Computed values

[DFT (PBE)] rock-salt tantalum monocarbide (No. 225): DOS near E_F (about ±0.2 eV) = 0.318 states/eV per atom, mean magnitude of the group velocity on the Fermi surface = 9.534 10⁵ m/s
[DFT (PBEsol)] ordered Zn0.5Cd0.5Te (No. 115), Zn-site B, site fraction 1/8 (remark: doubtful: it includes the strain energy of another functional's geometry): substitutional energy = 3.12 eV
[DFT (PBE)] (100) NbGeSb surface (No. 129), t_film = 7.4 Å: workfunction = 4.35 eV
[DFT (PBEsol)] stannic oxide (SnO2) (No. 152), (10-10) surface plane, t_film = 7.6 Å: surface energy = 0.71 J m-2
[DFT (PBE)] SnCuAg2 (No. 59): formation energy = 0.04 eV per atom
[MACE-MPA-0 (machine-learned potential)] ordered Mg0.4Zn0.6O (No. 160): stiffness matrix element C44 = 38.00 GPa, Poisson's ratio (Voigt–Reuss–Hill average) = 0.339
[DFT (PBE)] (001) PdNbSi surface (No. 62), t_film = 11.2 Å: computed energy gap = 0.00 eV
[SevenNet-l3i5 (machine-learned potential)] C15 V2Zr (No. 227), neutral vacant Zr site, V-rich case, periodic cell with 24 atoms: formation energy = 3.15 eV
[r2SCAN meta-GGA] ordered ScSb3Se0.5S0.5Te5, sheet (remark: doubtful): ionisation energy = 4.86 eV
[MACE-MPA-0 (machine-learned potential)] Ni2AuIn2 (P3m1), (11-20) surface, 4.3 Å film: surface energy = 0.84 J m-2
[PBE+D3(BJ)] MoSeTe (No. 160), sheet, 2-layer: cleavage energy = 0.65 J m-2
[HSE06@PBE] MgSiAsP (No. 24): computed energy gap = 1.82 eV